Q: What does RPBE on rescaled r²SCAN geometries give for a free-standing 0.16 nm thick (100) film of Mo (Im-3m) (1 atomic layer) (remark: the relaxation wasn't fully converged)?
A: The maximum magnetic moment per atomic site is 2.93 Bohr magnetons and the Σμ_i over all atoms in the 1-atom cell is 2.93 Bohr magnetons.